Computed values

orthorhombic Mg2Hg3SeSTe3 (C2221) | GLLB-SC | electron effective mass m* 0.10 m₀
Ni2SiO4 spinel, uniaxial strain ∥ [111]: -1.5% | PBEsol | electron effective mass m* 1.02 m₀
tetragonal Sr3NiN2O (P4/mmm), under biaxial strain of +0.75% in the (001) plane | r2SCAN (remark: doubtful) | electron effective mass m* 2.95 m₀
triclinic K2Sb2SSe3 (P1) | r2SCAN | electron effective mass m* 0.43 m₀
Mg3CdZn2S6 (Cm) | r2SCAN | electron effective mass m* 0.24 m₀
tetragonal CdSiP2 (I-42d), under uniaxial strain of -2.4% in the [110] direction, other dimensions fixed | r2SCAN | electron effective mass m* 0.33 m₀
Sn3S4Se2, 2D form | PBEsol (remark: doubtful) | electron effective mass m* 0.35 m₀
cubic CsSrH3 (Pm-3m), in the CsCaH3 lattice | r2SCAN | electron effective mass m* 0.43 m₀
trigonal Pb5HgS3Te3 (P3m1) | WC (remark: doubtful: the gap is so narrow that the bands may be inverted) | electron effective mass m* 0.26 m₀
trigonal ScInAlN3 (P3m1), under uniaxial strain of +2.4% in the [0001] direction, other dimensions fixed | r2SCAN | electron effective mass m* 0.28 m₀
rhombohedral CsLuO2 (R-3m) | PBEsol | electron effective mass m* 0.44 m₀
K2GeBr6 (I4/m) | HSE06 | electron effective mass m* 0.50 m₀
beta-acetonitrile (C2H3N) (Cmc21) | r²SCAN+D3(BJ) | electron effective mass m* 1.20 m₀
triclinic C4H12F4O2Se2Sn2 (P-1), at 1 GPa | rVV10 | electron effective mass m* 1.31 m₀
monoclinic C6H7NO3 (P21/m) | r²SCAN+rVV10 | electron effective mass m* 2.72 m₀
C3NH5Cl, 2D form | PBEsol (remark: doubtful: two programs disagree under PBEsol) | electron effective mass m* 6.45 m₀
rhombohedral Fe2BiNbO6 (R3) | mBJ | electron effective mass m* 1.37 m₀
tetragonal MgPbP2 (I-42d) | GAM | electron effective mass m* 0.10 m₀
trigonal Ca2ZnS3 (P-3m1) | PBEsol | electron effective mass m* 0.48 m₀
orthorhombic HMnOI (Cmc21) | SOGGA11 (remark: doubtful) | electron effective mass m* 1.85 m₀
triclinic C24H22N2O4 (P-1), at 1.5 GPa | non-SCC DFTB+LJ (tight binding) | electron effective mass m* 2.70 m₀
monoclinic In2AlTeSe2 (Cm), under biaxial strain of -2% in the (001) plane | r²SCAN+D3(BJ) (remark: doubtful) | electron effective mass m* 0.38 m₀
monoclinic Mg2ZnCdSeTe3 (Pm) | r2SCAN | electron effective mass m* 0.17 m₀
Li3NbS2Se2 (Cmm2), +1.6% biaxial strain in the (100) plane | r2SCAN | electron effective mass m* 1.82 m₀